Computed values

PET-OMat-S (machine-learned potential) run on NbTi2N3 (I4/mmm, no. 139), +1.5% (001) biaxial strain finished: strain energy Es = 8.078 meV per atom, average in-plane normal stress (+ tensile, − compressive) = 8.233 GPa
PET-OMat-S (machine-learned potential) run on NaAuF4 (I4/mcm), +1% biaxial strain in the (110) plane finished: strain energy Es = 0.647 meV per atom, average in-plane normal stress (+ tensile, − compressive) = 0.666 GPa
MACE-MPA-0 (machine-learned potential) run on AlGa3P3As (Cm, no. 8), -1.5% (010) biaxial strain finished: strain energy Es = 4.884 meV per atom, average in-plane normal stress (+ tensile, − compressive) = -2.440 GPa
PET-MAD-S 1.6 (machine-learned potential) run on Mg4Se3Te (P3m1, no. 156), +1.6% uniaxial deformation along [1-100] finished: strain energy Es = 0.974 meV per atom, uniaxial stress σ (positive in tension) = 0.701 GPa